Computed values

crystal & symmetry & case & functional & result \\
\hline
ZrTe2 & P-3m1 & - & r2SCAN & mass per unit volume 5.98 g/cm³; formation energy with respect to competing phases 113 meV/atom; E$_{coh}$ 4.36 eV atom⁻¹; density of states at the Fermi energy 0.02 per eV per atom \\
Ga$_2$Zn$_4$Ir$_5$Nb$_5$Mg$_2$Li$_2$ & No. 44 & - & r2SCAN & V/N 15 Å³ per atom \\
W$_{12}$Y$_{11}$SbO$_{48}$ & No. 8 & - & r2SCAN+U & heat of formation -2.8 eV atom⁻¹ \\
Ni7Ge3 & C2/c & (001) surface & r2SCAN & ΔE$_{ads}$ of undissociated H$_2$O at the r²SCAN level -0.51 eV \\